Simulation summary

[r2SCAN+rVV10//rev-vdW-DF2] reaction Si2H6* → 2 SiH3* on Si-terminated IrSi(011) (axes b < a < c) precovered with 7.6 Si per nm², supercell area of 1.57 nm² (remark: the same calculation in rev-vdW-DF2 missed its lab check on clean surfaces' barriers): activation energy from the adsorbed reactant = 0.67 eV, reverse barrier referenced to the products adsorbed separately = 2.01 eV, transition-state energy relative to the gas-phase reactant = 0.22 eV
[optB88-vdW//rev-vdW-DF2] reaction SiH2I2* → SiH2I* + I* on Si-terminated NiSi2(111) precovered with 1.7 PF3 per nm², supercell area of 1.15 nm² (remark: the same calculation in rev-vdW-DF2 missed its lab check on clean surfaces' barriers; an adsorbed state may be short-lived; only an estimate, as no saddle converged): activation energy from the adsorbed reactant = 0.14 eV, reverse barrier referenced to the products adsorbed separately = 1.39 eV
[optB88-vdW//rev-vdW-DF2] N2H4* → NH2NH* + H* on Rh(111) with 2.5 Me-amd per nm², 1.57 nm² cell, Me-amd: N,N'-dimethylacetamidinate (remark: the same calculation in rev-vdW-DF2 missed its lab check on clean surfaces' barriers): activation energy from the adsorbed reactant = 0.86 eV, reverse barrier referenced to the products adsorbed separately = 1.13 eV
[r2SCAN+rVV10//rev-vdW-DF2] SiCl3* → SiCl2* + Cl* on δ-Ni2Si(100) (b < a < c), Ni-terminated, 13.4 Si nm⁻² precoverage, supercell area of 1.05 nm² (remark: the same calculation in rev-vdW-DF2 missed its lab check on clean surfaces' barriers; the surface itself rearranges; the barrier may be too high, as the path starts above the reactants' lowest state; the saddle has no imaginary mode on a rigid slab): activation energy from the adsorbed reactant = 0.73 eV
[optB88-vdW//rev-vdW-DF2] reaction Si3H8* → SiH3SiH2* + SiH3* on Si-terminated C54-TiSi2(111) precovered with 3.9 (Cp) per nm², supercell area of 1.82 nm² (remark: the same calculation in rev-vdW-DF2 missed its lab check on clean surfaces' barriers; it may split as it lands; the layer has a lower arrangement that the search missed; the saddle has no imaginary mode on a rigid slab; the layer rearranges into a higher form than its reference, and a lower one may exist; DFT didn't follow the whole path): activation energy from the adsorbed reactant = 2.43 eV
[r2SCAN+rVV10//rev-vdW-DF2] CHCHC(ads) → CHC(ads) + CH(ads) on Al/Cu-terminated θ CuAl2(101) (remark: the same calculation in rev-vdW-DF2 missed its lab check): activation energy from the adsorbed reactant = 1.50 eV
[rev-vdW-DF2] elementary step CH3CNCH2* → CH3CNCH* + H* at the Co/Si-terminated (110) surface of CoSi2 (remark: this method missed its lab check): activation energy from the adsorbed reactant = 0.89 eV
[r2SCAN+rVV10//rev-vdW-DF2] the reaction MoP(PF3)2* → MoP(PF3)* + PF3* on Mo/N-terminated β-Mo2N(001) (remark: the same calculation in rev-vdW-DF2 missed its lab check; the barrier may be too low, as DFT didn't follow the whole path): activation energy from the adsorbed reactant = 1.33 eV
[optB88-vdW//rev-vdW-DF2] reaction Zr(MeCp)(CH3)* → Zr(MeCp)* + CH3* on Al-terminated D023-ZrAl3(110) (remark: the same calculation in rev-vdW-DF2 missed its lab check): activation energy from the adsorbed reactant = 0.49 eV
[RPBE//rev-vdW-DF2] splitting of adsorbed SiF2I2 into adsorbed SiF2I and one iodine adatom on the silicon-terminated (10-11) plane of hexagonal MoSi2 (remark: the reactant is unbound in this method, so this means little): activation energy from the adsorbed reactant = 0.54 eV
[optB88-vdW//rev-vdW-DF2] conversion of adsorbed Ir(acac)3 into adsorbed Ir(CH3C(O)CC(CH3)O)(acac)2 plus adsorbed H on Ir(211) covered beforehand with 4.4 Al per nm², 1.82 nm² cell, acac: acetylacetonate (remark: the same calculation in rev-vdW-DF2 missed its lab check on clean surfaces' barriers): activation energy from the adsorbed reactant = 0.41 eV, transition-state energy relative to the gas-phase reactant = -2.62 eV
[optB88-vdW//rev-vdW-DF2] reaction RuCp2* → Ru(cyclo[CCHCHCHCH])(Cp)* + H* on Al-terminated RuAl(100) precovered with 3.1 CH3CH(CH2)CH3 per nm², supercell area of 1.61 nm² (remark: the same calculation in rev-vdW-DF2 missed its lab check on clean surfaces' barriers; the saddle has no imaginary mode on a rigid slab): activation energy from the adsorbed reactant = 1.27 eV, transition-state energy relative to the gas-phase reactant = 0.40 eV, TS energy shift, covered minus clean surface, gas-referenced = 0.04 eV
[rev-vdW-DF2] reaction Co(acac)3* → Co(CH3C(O)CHC(CH2)O)(acac)2* + H* on Co/Si-terminated CoSi(100) precovered with 1.9 N(CH3)2 per nm², 1.56 nm² cell, acac: acetylacetonate (remark: this method missed its lab check on clean surfaces' barriers): activation energy from the adsorbed reactant = 0.51 eV, TS energy shift, covered minus clean surface, gas-referenced = 0.84 eV
[rev-vdW-DF2] elementary step SiF3* → SiF2* + F* at the Si/Ti-terminated (0001) surface of Ti5Si3 (remark: this method missed its lab check; the program warned about an electronic state): activation energy from the adsorbed reactant = 1.00 eV
[optB88-vdW//rev-vdW-DF2] SiH3N(CH3)2* → SiH2N(CH3)2* + H* on I-precovered, Si-terminated TaSi2(10-12) (6.5 I/nm²), supercell area of 1.53 nm² (remark: the same calculation in rev-vdW-DF2 missed its lab check on clean surfaces' barriers; the surface itself rearranges; an adsorbed state may be short-lived; it may split as it lands; the search may have missed a lower arrangement of the layer): activation energy from the adsorbed reactant = 2.07 eV
[RPBE//rev-vdW-DF2] the reaction HN(CH3)2* → N(CH3)2* + H* on Al/Cu-terminated η2-CuAl(001) (axes b < c < a): activation energy from the adsorbed reactant = 1.08 eV, transition-state energy relative to the gas-phase reactant = 0.41 eV